HSE06 run on Au₂MgCa (P4/mmm) finished: C13 = 47.51 GPa, C33 = 109.7 GPa, C44 = 30.05 GPa, Poisson's ratio from the Hill-averaged bulk and shear moduli = 0.323, longitudinal sound velocity vl (polycrystalline) = 3.264 km s⁻¹, polycrystalline shear wave velocity = 1.670 km s⁻¹
LDA run on Al₃CuRh₂ (P3̄m1) finished: V/N = 13 Å3/atom
PBE0+SOC run on Ga₂AgAsTe₂ (I4̄m2) finished: computed minimum vertical band gap = 1.085 eV
LDA run on NaCu2PSe4 (I-42m) finished: mh* (harmonic average over directions) = 0.642 mₑ
HSE06 run on Cu₃Ni (Pm3̄m), same cell size and shape as PtCu₃ finished: electronic DOS in a window of about ±0.2 eV centered on the Fermi energy = 0.350 states/eV per atom, largest on-site spin moment = 0.094 Bohr magnetons
HSE06 run on Cd2Hg2ZnS5 (R3m) finished: computed energy gap = 1.2 eV
LDA run on VCrIr3Mn3 (P-6m2) finished: V/N = 12 Å3/atom
PBEsol run on A7 P (R-3m) finished: C13 = 25.57 GPa, C33 = 81.62 GPa, C44 = 101.0 GPa, Poisson's ratio from the Hill-averaged bulk and shear moduli = 0.128, longitudinal sound velocity vl (polycrystalline) = 6.785 km s⁻¹, polycrystalline shear wave velocity = 4.432 km s⁻¹ [measured: P (white, I-43m): Poisson's ratio 0.335]